Simulation summary

full-Heusler HfNi2Sn (space group Fm-3m), (110) surface, 11.0 Å film; r2SCAN+rVV10; surface energy: 1.91 J m⁻²